DFT results

orthorhombic NaBC4O8 in Cmcm, no. 63
functional: DFT-r2SCAN
bulk modulus K: 23 GPa

tetragonal Mg2Ag6Al in P42/mnm, no. 136
functional: DFT-r2SCAN
bulk modulus K: 91 GPa

orthorhombic TaW3 in Cmcm, no. 63
functional: DFT-r2SCAN
bulk modulus K: 292 GPa

tetragonal ordered Ni3Sb0.5As0.5 in P4/mmm, no. 123
functional: DFT-r2SCAN
bulk modulus K: 176 GPa

tetragonal La2NiRh4P3 in P-4m2, no. 115
functional: DFT-r2SCAN
bulk modulus K: 161 GPa

monoclinic La4Ge5Si2 in P2/m, no. 10
functional: DFT-r2SCAN
bulk modulus K: 73 GPa

orthorhombic MgPtAl2 in Cmcm, no. 63
functional: DFT-r2SCAN
bulk modulus K: 106 GPa

hexagonal Hf3AuC2 in P63/mmc, no. 194
functional: DFT-r2SCAN
bulk modulus K: 183 GPa

AuAsSe4 in P-1
functional: r2SCAN+rVV10
bulk modulus K: 17 GPa

tetragonal HfPd6Sb in P4/mmm, no. 123
functional: DFT-r2SCAN
bulk modulus K: 175 GPa

tetragonal YAg2Ga2 in I4/mmm, no. 139
functional: DFT-r2SCAN
bulk modulus K: 91 GPa

NaSbF6 in Fm-3m
functional: DFT-r2SCAN
bulk modulus K: 26 GPa

rhombohedral Ca2Y2Pd3 in R-3m, no. 166
functional: DFT-r2SCAN
bulk modulus K: 53 GPa

triclinic Fe2Co13 in P-1, no. 2
functional: DFT-r2SCAN
bulk modulus K: 205 GPa

C2H2N4O3 in P21/c
functional: r2SCAN+rVV10
bulk modulus K: 22 GPa

inverse spinel NiMn2O4 in Imma, no. 74
functional: r2SCAN+U
bulk modulus K: 175 GPa
observed: NiMn2O4 (Fd-3m): bulk modulus 206 GPa

tetragonal La2Ir4Ga3Sb in P-4m2, no. 115
functional: DFT-r2SCAN
bulk modulus K: 144 GPa

rhombohedral SrY4Se5 in R-3m, no. 166
functional: r2SCAN+rVV10
bulk modulus K: 76 GPa

tetragonal ZrRuIrSn in I-4m2, no. 119
functional: DFT-r2SCAN
bulk modulus K: 211 GPa

monoclinic LiFeGe2O6 in C2/c, no. 15
functional: r2SCAN+U
bulk modulus K: 92 GPa

CaIn2N2 in R-3m
functional: DFT-r2SCAN
bulk modulus K: 104 GPa

tetragonal Sr2MgPd4Sn3 in P-4m2, no. 115
functional: DFT-r2SCAN
bulk modulus K: 77 GPa

trigonal BaPdCr2O8 in P-3, no. 147
functional: DFT-r2SCAN
bulk modulus K: 29 GPa

triclinic Mn3F8·12H2O in P-1, no. 2
functional: r2SCAN+U+rVV10
bulk modulus K: 30 GPa

ErAsTe in Pnma
functional: DFT-r2SCAN
bulk modulus K: 72 GPa

monoclinic Sn6Te3SeS2 in C2/m, no. 12
functional: r2SCAN+rVV10
bulk modulus K: 51 GPa

triclinic SrWO2N in P1, no. 1
functional: DFT-r2SCAN
bulk modulus K: 204 GPa

monoclinic MnP4O12 in P21, no. 4
functional: r2SCAN+U
bulk modulus K: 33 GPa

triclinic Na2H4Te2O7 in P-1, no. 2
functional: DFT-r2SCAN
bulk modulus K: 22 GPa

orthorhombic SrPtCd in Pnma, no. 62
functional: DFT-r2SCAN
bulk modulus K: 67 GPa

orthorhombic Pd4InSb3 in Imm2, no. 44
functional: DFT-r2SCAN
bulk modulus K: 116 GPa

LiSrNiF6 in P-31c
functional: r2SCAN+U
bulk modulus K: 63 GPa